DFT results

The (100) surface of Ca2Pd2Bi (C2/c) (9.7 Å film) was studied in r²SCAN+SOC, where its EA equals 2.62 eV. Within hybrid DFT (HSE06), the (100) face of AlBP2 (Pmn2_1) (8.6-Å-thick slab) is found to have an EA of 3.66 eV. The (111) surface of Cs2ThCl6 (Fm-3m) (18.5 Å film) was studied in DFT (r2SCAN), where its EA equals 2.06 eV. Within DFT-PBEsol, the (100) face of FeAsO4 (Pmn2_1) (8.7-Å-thick slab) (remark: not the ground state) is found to have an EA of 6.68 eV. Within BEEF-vdW, a two-dimensional crystal of SnGeSe4 (P2_1/m) (1L nanosheet) is found to have an EA of 5.70 eV. A two-dimensional crystal of MgPSe3 was studied in hybrid DFT (HSE06), where its EA equals 3.51 eV. Within DFT-PBEsol, the (010) face of Sr2UCu2S5 (C2/m) (3.9-Å-thick slab) is found to have an EA of 3.25 eV. The (11-20) surface of RbKZn2P2 (P-3m1) (8.1 Å film) was studied in HSE12, where its EA equals 1.88 eV.